First-principles data

HSE06 gives intermetallic Nb₆PdRh (Pm3̄) (remark: doubtful: it includes the strain energy of another functional's geometry) an excess enthalpy over a mechanical mixture of Pm3̄n Nb₃Rh and Pm3̄n Nb₃Pd of 5.600 meV atom⁻¹.